Computed values

r2SCAN + T-matrix and Boltzmann transport run on ZnInGaO4 in R3m, Al on Ga's site, ordered model, neutral, 1e20 defects/cm³ (remark: this method missed its lab check; the real, disordered material conducts heat much less well) finished: mode-averaged phonon scattering rate at 0.5 THz due solely to defect-induced mass disorder = 0.0021 ns⁻¹, mode-averaged phonon scattering rate at 1 THz due solely to defect-induced mass disorder = 0.032 ns⁻¹, mode-averaged phonon scattering rate at 1.5 THz due solely to defect-induced mass disorder = 0.16 ns⁻¹, mode-averaged phonon scattering rate at 2 THz due solely to defect-induced mass disorder = 0.46 ns⁻¹, mode-averaged phonon scattering rate at 3 THz due solely to defect-induced mass disorder = 0.82 ns⁻¹, mode-averaged phonon scattering rate at 4 THz due solely to defect-induced mass disorder = 2.8 ns⁻¹
HSE06 on r2SCAN geometries run on amorphous In-Ga-Zn oxide (In:Ga:Zn = 10:1:1), O atom (bonded to 3 In; 3.69 Å from the defect) at an O vacancy (charge 0; the missing O was bonded to 3 In; nearest metals In at 1.4 Å, In at 2.1 Å, In at 2.2 Å, In at 3.2 Å and In at 3.6 Å) (remark: such values missed their lab check; a learned potential made the glass) finished: ¹⁷O quadrupolar coupling constant C_Q = 4.56 MHz
rev-vdW-DF2 run on CH3N(CH2)NH2 adsorbed on Rh(111) (remark: this method missed its lab check) finished: formation energy (gas-phase references: CH4, NH3, H2) = 1.94 eV
DD-RSH-CAM run on 3C-SiC in F-43m, W on C's site finished: ZPL for capture of a valence-band hole (initial charge state +1) = 1.50 eV, relaxation energy for hole capture in charge state +1 = 0.35 eV, avg. phonon energy (h⁺ capture at q = +1) = 67 meV, lower bound on the HR factor for hole capture at charge +1 = 5.2, classical NMP hole-capture barrier (initial charge state +1) = 0.92 eV, emission peak energy for radiative hole capture in charge state +1 = 1.14 eV
B2GP-PLYP-D3(BJ)//ωB97X-D3(BJ) run on gas-phase ion-pair formation e⁻ + InMe2(OtBu) → InMe2⁺ + OtBu⁻ + e⁻ (remark: not checked against measurements) finished: thermochemical onset at 0 K = 7.51 eV
PBE0-D3(BJ)/SMD//B3LYP-D4 with no outer waters run on the aqueous equilibrium [Ga(H2O)6]³⁺ + CHN4⁻ ⇌ [Ga(CHN4)(H2O)5]²⁺ + H2O, ligand, in any protonation state: tetrazolate (remark: the same calculation in ωB97M-V/SMD missed its lab check; the method's mean absolute error on like measurements is 8.8 log units) finished: binding constant expressed as log10 K at 25 °C = 10.3
ωB97M-V//ωB97X-D3(BJ) run on gas-phase dissociative ionization e⁻ + GaMe(dmae) → Ga(dmae)⁺ + CH3 + 2 e⁻, dmae: 2-dimethylaminoethoxo (remark: not checked against measurements) finished: thermochemical onset at 0 K = 8.62 eV
rev-vdW-DF2//r2SCAN+rVV10 run on a-SiO2 with an OH site density of 4.1 sites/nm², reaction O-H* + MoF6 → O-MoF5* + HF at a full inhibitor layer of (dimethylamino)trimethylsilane (bound by SiMe3(NMe2) + H* → SiC3H9* + C2H7N; 2.8 per nm²), less one molecule per cell,, 1.45 nm² surface unit cell (remark: not checked against measurements; one patch of a glass that a learned potential made; the slab has a lower form) finished: apparent activation energy relative to the separated reactants = 0.77 eV, transition-state energy relative to the adsorbed state = 1.09 eV, ΔE_rxn (separated reactants → adsorbed products) = -0.03 eV, energy of the separated products relative to the separated reactants = 0.25 eV
LAK ΔSCF on r2SCAN geometries run on amorphous In-Ga oxide (In:Ga = 3:1), Ga atom (with a share of the trapped electrons; neighbours O at 1.87, 2.00, 2.04 and 2.08 Å; nearest metal In at 2.64 Å; 1.99 Å from the defect) at an O vacancy (charge 0; the missing O was bonded to 1 In and 2 Ga; nearest metals Ga at 2.0 Å, In at 2.0 Å, Ga at 2.7 Å, Ga at 3.2 Å and In at 3.5 Å) (remark: not checked against measurements; a learned potential made the glass) finished: Ga 2p core-level binding energy shift relative to the Ga average in the defect-free film = -0.38 eV
PBE0-D3(BJ)//ωB97X-D3(BJ) run on the gas-phase ion-pair formation e⁻ + CuCp(NH3) → CuCp⁻ + NH3⁺ + e⁻ (remark: not checked against measurements; a structure keeps a stray imaginary mode) finished: thermochemical onset at 0 K = 10.61 eV
r²SCAN run on vacancy-compensated Ga-doped Pca2₁ Hf0.5Zr0.5O2, Ga on 6.25% of cation sites and vacancies on 1.56% of O sites, (001) thin film under -1% epitaxial strain, equal biaxial, one Hf15Zr15Ga2O63 SQS supercell, single-domain, Cartesian 1 along the longest lattice vector of the polar cell, 3 along +P with fluorite as the zero of polarization (remark: not checked against measurements) finished: stiffness tensor element c11 = 361 GPa, stiffness tensor element c22 = 399 GPa, stiffness tensor element c33 = 411 GPa, stiffness tensor element c23 = 141 GPa, stiffness tensor element c13 = 108 GPa, stiffness tensor element c12 = 154 GPa
rev-vdW-DF2 run on reaction Ru(C2H5)Cp(CO)* → Ru(C2H5)(Cp)* + CO* on Ru(10-11) (remark: this method missed its lab check; a bond is so stretched that an adsorbate may be little more than its pieces; the barrier may be far too high, as the path may not begin at the reactant's lowest pose; the path may not begin at the reactant's pose) finished: activation energy from the adsorbed reactant = 0.85 eV
scalar-relativistic r2SCAN run on isolated system of one neutral zinc atom and one neutral molybdenum atom, lowest electronic state found, classical scattering, repulsive part of the potential, vs. center-of-mass energy (remark: not checked against measurements) finished: momentum-transfer cross section at 100 eV = 4.14 Å², momentum-transfer cross section at 300 eV = 2.55 Å², momentum-transfer cross section at 1000 eV = 1.41 Å², momentum-transfer cross section at 3000 eV = 0.763 Å²
DD-PBE0 on HSE06 geometries run on elemental silicon (Si), substitutional Ga impurity paired with a Fe interstitial, charge 0, spin 3/2, about C3v symmetry, nucleus: Ga with 4 Si at 2.33 to 2.44 Å and 1 Fe at 2.49 Å, part of the defect, 2.49 Å from the atom with the most spin (remark: the isotropic part lacks core polarization) finished: isotropic hyperfine parameter a(⁶⁹Ga) = -14.5 MHz, ⁶⁹Ga anisotropic hyperfine parameter b (A∥ = a + 2b) = -4.06 MHz
PBEsol + defect scattering theory run on Rh2Si in Pnma, orthorhombic, Cl at the Si position (remark: not checked against measurements) finished: isotropic average of the dilute-limit defect resistivity per at.% = 43.0 μΩ cm per at.%
LC-ωPBE-D3(BJ)/SMD//B3LYP-D4 with no outer waters run on aqueous conversion of [Y(NH3)(H2O)7]³⁺ (square antiprismatic, singlet) to [Y(NH3)(H2O)6]³⁺ (capped trigonal prismatic, singlet), water gained or lost referenced to the liquid (remark: not checked against measurements) finished: ΔG° at 25 °C = 5.6 kJ/mol